DFT-LDA predicts that BiLaNa2S4 (P2/m) has an E_f of -1.4 eV/atom.
DFT-LDA gives CHf3N3Zr (I4mm) (at the lattice parameters of Hf3TiCN3) a theoretical energy band gap of 0.0 eV.
GGA-PBEsol gives MoRuV6 (P4/mmm) a bulk modulus B0 of 231 GPa.
HSE predicts that Mg6SeTe5 (R3) (+3% biaxial strain in the (10-10) plane) has a theoretical direct gap Eg,dir of 2.788 eV, an elastic strain energy of 11.02 meV atom⁻¹ and an average in-plane stress (tensile positive) of 1.837 GPa.
HSE06+D3(BJ) predicts that Sn2PtS4Se2 (P3m1) has a minimum optical phonon frequency ω_min at the Γ point (imaginary modes negative) of 29.47 cm-1.
rVV10 gives CF2Sc2 (P-3m1) a GH of 58.96 GPa, a Hill-averaged Young's modulus of 142.4 GPa, a second-order elastic constant C11 of 255.2 GPa, a second-order elastic constant C12 of 73.10 GPa and a second-order elastic constant C13 of 56.76 GPa.
HSE gives GaIn2Te3 (P-3m1) (+1% biaxial strain parallel to (0001)) a theoretical energy band gap of 0.0 eV.
r²SCAN+SOC predicts that S5SeSnTi2 (P3m1) has a density of states within about 0.2 eV of the Fermi energy of 0.106 states/eV per atom.
GGA-PBEsol gives Co4Ni (Immm) (-1.2% biaxial strain parallel to (100)) a total magnetic moment per atom of 1.4 μB/atom.
DFT-LDA gives Se3TeTiW (P3m1) a density of states within about 0.4 eV of the Fermi energy of 0.435 states/eV per atom.
r²SCAN gives CuInS2 (P3m1) a density ρ of 4.729 g/cm³, a mean nearest-neighbor separation of 2.347 Å, an a of 3.905 Å, a c lattice constant of 6.449 Å and a smallest separation between any copper atom and another atom of 2.310 Å. In the lab, CuInS2 (chalcopyrite, I-42d) shows a density of 4.75 g/cm³.
DFT-LDA gives Pt3S3Se5Zr (Pm) a theoretical direct gap Eg,dir of 0.431 eV.